Computed values

r2SCAN on HSE06 geometries gives the Hf–C complex (Hf_Al–C_Al) in α-Al2O3 (charge +1, spin 1/2, about C3 symmetry, nucleus: O with 4 Al at 1.84 to 2.00 Å, 3.86 Å from the atom with the most spin, mean of 3 alike) (remark: this charge is never the stable one; in a test radical the isotropic part was over 25% off the all-electron value) a ¹⁷O A_iso of -6.96 MHz and an electron–nuclear dipolar coupling constant T for ¹⁷O (A∥ = A_iso + 2T) of -0.83 MHz.
transition-state theory on r2SCAN+rVV10 gives the reaction O-H* + SiH3Me → O-SiH2Me* + H2 (first ligand exchange) on hydroxylated monoclinic HfO2(-111), with 2.3 terminal OH and 2.3 bridging OH per nm² (1.31 nm² cell) (remark: this method missed its lab check on barriers) a log10 of the gas-surface reaction rate per available site (s⁻¹) at a reactant partial pressure of 1 Torr and 100 °C of -0.8, a log10 of the gas-surface reaction rate per available site (s⁻¹) at a reactant partial pressure of 1 Torr and 200 °C of -0.3, a log10 of the gas-surface reaction rate per available site (s⁻¹) at a reactant partial pressure of 1 Torr and 300 °C of 0.1, a log10 of the gas-surface reaction rate per available site (s⁻¹) at a reactant partial pressure of 1 Torr and 400 °C of 0.4, a base-10 log of the elementary-step rate constant, in s⁻¹, from the adsorbed initial state at 100 °C of 2.5 and a base-10 log of the elementary-step rate constant, in s⁻¹, from the adsorbed initial state at 200 °C of 4.7.
DD-r2SCAN predicts that Mg on Si's site next to interstitial F in 4H-SiC (P63mc) (on the hexagonal site of Si, net spin 1 μB at charge -2 and 0 μB at charge -3) (remark: one charge is never the lowest (negative U); the pair isn't bound at some charges; such values missed their lab check) has a Franck–Condon relaxation energy in charge state -2 after a vertical transition from charge state -3 of 0.62 eV, a Huang–Rhys factor in charge state -2, starting from the geometry of charge state -3 of 12, an effective phonon energy ħΩ in charge state -2, along the -2/-3 configuration coordinate of 48 meV, a Franck–Condon relaxation energy in charge state -3 after a vertical transition from charge state -2 of 0.76 eV, a Huang–Rhys factor in charge state -3, starting from the geometry of charge state -2 of 12 and an effective phonon energy ħΩ in charge state -3, along the -2/-3 configuration coordinate of 59 meV.
LDA on PBEsol geometries predicts that Sn randomly substituted for Ru in Ru (P63/mmc, no. 194) (N_defects/N_sites = 6.2/100) has an electronic density of states at the Fermi energy, N(E_F) of 0.82 states/(eV atom).
r2SCAN+rVV10 predicts that a single B adatom on bare NiSi(010), in the setting Pnma, whose b is the shortest axis (remark: this method missed its lab check on barriers; a lower route may have been missed; it lies within the top layers, so is no ordinary adatom; probably depends on the cell's size; the thin slab distorts; the surface is metastable, as it has a lower form) has a hopping diffusion barrier E_hop along the lowest-barrier direction of 0.919 eV.
r2SCAN+rVV10 on rescaled rev-vdW-DF2 geometries gives Zr in place of one Si atom 4.5 Å below the Mo/Si-terminated tetragonal MoSi2(110) surface (remark: the same calculation in rev-vdW-DF2 missed its lab check on pure metals) a substitutional energy of Zr at the Si site (μ_Zr and μ_Si from the pure solids) of 1.99 eV.
harmonic transition-state theory on optB88-vdW//rev-vdW-DF2 gives the dissociation of adsorbed (CH3)3CNH2 into adsorbed (CH3)3CNH and H on Cl-precovered Mo(110) (8.0 Cl atoms per nm²) (surface cell area 1.12 nm²) (remark: the same calculation in rev-vdW-DF2 missed its lab check on clean surfaces' barriers; the layer rearranges into a higher form than its reference, and a lower one may exist; may be too fast, as any rise to the separated fragments isn't counted) a log10 of the forward rate constant in s⁻¹ at 200 °C of 0.8, a log10 of the forward rate constant in s⁻¹ at 300 °C of 2.8, a log10 of the forward rate constant in s⁻¹ at 400 °C of 4.3 and a log10(s_r) at 300 °C, with s_r the reactive sticking coefficient without blocking by the layer of -11.2.
RPBE//r2SCAN+rVV10 gives the etch step (*Si)2(*SiCl)CCl → the surface without it + CCl2(g) (CCl2 leaving, with its neighbour's Cl; C in place of the reacting Si atom) on Si(100)-(2×1), with one Cl on each dimer atom (1.18 nm² cell) (remark: r2SCAN+rVV10 missed its lab check on barriers; a spin crossing wasn't calculated; for the first to leave a perfect terrace; other bonds change too; the products lie above the transition state; the saddle covers only part of the step) an overall reaction barrier, taken as the greatest climb from any state to a later one on the energy profile including desorption of 5.84 eV.
RPBE on rescaled r2SCAN geometries predicts that a freestanding (100) thin film (t = 0.92 nm) of Mo3Si (Pm-3n, no. 223) (transport at 300 K along the in-plane <100> axis of higher resistivity, slab of 7 atomic layers ending in Mo/Si planes on both sides) (remark: not checked against measurements) has a ballistic conductance per unit width at E − E_F = -0.2 eV of 7.14 G₀/nm, a ballistic conductance per unit width at E − E_F = -0.1 eV of 8.06 G₀/nm, a ballistic conductance per unit width at E − E_F = +0.1 eV of 8.54 G₀/nm and a ballistic conductance per unit width at E − E_F = +0.2 eV of 8.16 G₀/nm.
DD-PBE0 on HSE06 geometries predicts that Ga on Ge's site next to N on Ge's site in diamond-cubic Ge (Fd-3m) (at the measured lattice, charge -1, spin 1/2, about C3v symmetry, nucleus: Ga with 1 N at 2.14 Å and 3 Ge at 2.48 Å, part of the defect, 3.4 Å from the atom with the most spin) (remark: the cell is far too small for this state; sensitive to the k-mesh; rough, as it's sensitive to the k-mesh; the isotropic part lacks core polarization) has an isotropic hyperfine parameter a(⁶⁹Ga) of -12.0 MHz and a ⁶⁹Ga anisotropic hyperfine parameter b (A∥ = a + 2b) of 4.88 MHz.
r2SCAN+rVV10 predicts that the band of the O-H stretch of OH bonded to Hf and In (one mode per cell) at the reacting site after the step O-HfCl3* + H2O → O-HfCl2(OH)* + HCl (earlier: HfCl4 binds at O-H and loses Cl as HCl) on a-InGaZnO4 surface at a coverage of 6.9 OH/nm² (cell area 1.2 nm²) (remark: not checked against measurements; one small patch, and a learned potential made the glass; other bonds also changed, which the equation doesn't show; the product may have lower forms) has an integrated IR absorption intensity per cell, polarised along the surface normal of 40 km/mol.
r2SCAN+rVV10//rev-vdW-DF2 predicts that the reaction Al(CH3)* → Al* + CH3* on Al/Ir-terminated IrAl(110) precovered with 9.8 Al per nm² (surface cell area 1.02 nm²) (remark: the same calculation in rev-vdW-DF2 missed its lab check on clean surfaces' barriers; an adsorbed state may be short-lived; the search may have missed a lower arrangement of the layer) has an energy barrier for the surface reaction from the adsorbed initial state of 0.38 eV.